Simulation summary

crystal & symmetry & case & functional & remark & shortest Hf–X distance (X in the first shell) [Å] & first-shell Hf bond distance (max.) [Å] \\
\hline
HfS$_{3}$ & P2$_{1}$/m, no. 11 & - & PBE+D3(BJ) & - & 2.578 & 2.679 \\
PtHfS$_{2}$Se$_{2}$ & Pm, no. 6 & - & PBE+D3(BJ) & - & 2.489 & 2.720 \\
HfGe$_{2}$Si$_{3}$N$_{8}$ & Pm, no. 6 & - & GGA-PBEsol & - & 1.954 & 2.042 \\
AgCrHfS4 & P2/m & - & GGA-PBEsol & - & 2.506 & 2.509 \\
monoclinic HfO2 & P21/c & - & r2SCAN meta-GGA & - & 2.033 & 2.237 \\
HfGeSiN$_{4}$ & Cm, no. 8 & - & GGA-PBE & - & 2.029 & 2.246 \\
TiHf2NbC4 & C2/m & - & r2SCAN meta-GGA & - & 2.274 & 2.310 \\
Hf2CoPtSi4 & Pm & - & DFT-LDA & - & 2.608 & 3.088 \\
HfNbTi2O8 & Cm & - & GGA-PBEsol & - & 1.979 & 2.247 \\
HfTiCo3GeSi3 & Pm & - & GGA-PBE & - & 2.672 & 3.189 \\
ordered Hf$_{0.5}$Zr$_{0.5}$O$_{2}$ & Pc, no. 7 & - & GGA-PBEsol & - & 2.026 & 2.217 \\
Pb2HfGeN4 & Cm & - & GGA-PBE & - & 2.036 & 2.077 \\
HfZrNb2N4 & P2/m & - & GGA-PBEsol & - & 2.208 & 2.208 \\
PtHfSe$_{4}$ & P2/m, no. 10 & - & PBE+D3(BJ) & - & 2.650 & 2.669 \\
ordered Hf$_{0.25}$Zr$_{0.75}$O$_{2}$ & I$\bar{4}$2m, no. 121 & +0.75% biaxial strain in the (001) plane & GGA-PBE & doubtful & 2.087 & 2.087 \\
Hf$_{3}$CN$_{2}$ & P2/m, no. 10 & - & r2SCAN meta-GGA & - & 2.244 & 2.299 \\
ordered SrHf$_{0.5}$Zr$_{0.5}$N$_{2}$ & C2/m, no. 12 & - & GGA-PBEsol & - & 2.242 & 2.245 \\
Hf$_{5}$N$_{5}$O$_{2}$ & C2/m, no. 12 & - & r2SCAN meta-GGA & - & 2.101 & 2.379 \\
ordered Hf$_{0.25}$Zr$_{0.25}$Ti$_{0.5}$O$_{2}$ & C2/m, no. 12 & - & r2SCAN meta-GGA & - & 2.053 & 2.090 \\